First-principles data

monoclinic ordered CuAlSe1.5S0.5 in No. 6 was studied in optPBE-vdW, where its energy of formation equals -0.65 eV per atom.